Calculated properties

r2SCAN's harmonic phonons, and in part a learned potential's expansion of a structure that it relaxed and DFT didn't predicts that tetragonal ordered Sn$_{0.5}$Ge$_{0.25}$Si$_{0.25}$ (#122) has a zero-point shift of the gap, with r2SCAN's phonons of -54 meV, a shift of the gap at 300 K from the static crystal's, with r2SCAN's phonons of -118 meV and a change of the gap with temperature near 300 K, with r2SCAN's phonons of -0.337 meV/K.